{"formula": "SiC (silicon carbide)", "sg": "F-43m", "case": "C primary knock-on atom (PKA), primary knock-on atom with 4 bonds to Si, initial kinetic energy 27.1 eV, directed along [0.75 0.4 1], 54° from head-on with a bonded neighbor, aimed 1.0 Å wide of the C atom 2.9 Å ahead, one 184-atom simulation at 0 K", "xc": "HSE06 on r2SCAN geometries", "remark": "not checked against measurements", "excess potential energy ΔE_pot over the pristine lattice at the trajectory's highest-energy snapshot [eV]": 23.38}
{"formula": "MgO (magnesium oxide)", "sg": "Fm-3m", "case": "Mg primary knock-on atom (PKA), 6-fold coordinated by O, 184 atoms in the cell, 0 K, knock-on direction ≈3° from [111] and 52° from an outward bond vector, O atom 3.6 Å ahead and 0.2 Å off that line, one run with recoil energy 67.5 eV", "xc": "r2SCAN molecular dynamics", "potential energy increase ΔU with respect to the ideal lattice after 34.33 fs [eV]": 35.30, "potential energy increase ΔU with respect to the ideal lattice after 50.86 fs [eV]": 45.35, "potential energy increase ΔU with respect to the ideal lattice after 77.13 fs [eV]": 41.54, "potential energy increase ΔU with respect to the ideal lattice after 114.33 fs [eV]": 27.47, "potential energy increase ΔU with respect to the ideal lattice after 171.17 fs [eV]": 26.89, "potential energy increase ΔU with respect to the ideal lattice after 256.66 fs [eV]": 23.51}
{"formula": "Si (silicon)", "sg": "Fd-3m", "case": "Si primary knock-on atom (PKA), 4-fold coordinated by Si, 144 atoms in the cell, 0 K, knock-on direction ≈3° from [110] and 37° from an outward bond vector, Si atom 3.8 Å ahead and 0.2 Å off that line, one run with recoil energy 14.3 eV", "xc": "DFT (r2SCAN)", "remark": "not checked against measurements", "excess potential energy ΔE_pot over the pristine lattice at the trajectory's highest-energy snapshot [eV]": 12.55}
{"formula": "Al2O3", "case": "recoiling Al atom, corundum structure, bonded to 6 O, 190-atom cell at 0 K, kicked about 3° off [0001], 46° from pointing at a bonded neighbour, on a line that passes 0.1 Å from the Al atom 2.6 Å ahead, one trajectory after a recoil of 27.1 eV", "xc": "r2SCAN molecular dynamics", "potential energy increase ΔU with respect to the ideal lattice after 36.84 fs [eV]": 15.96, "potential energy increase ΔU with respect to the ideal lattice after 55.76 fs [eV]": 12.72, "potential energy increase ΔU with respect to the ideal lattice after 81.05 fs [eV]": 15.11, "potential energy increase ΔU with respect to the ideal lattice after 120.96 fs [eV]": 13.05, "potential energy increase ΔU with respect to the ideal lattice after 180.96 fs [eV]": 11.61, "potential energy increase ΔU with respect to the ideal lattice after 270.96 fs [eV]": 8.39}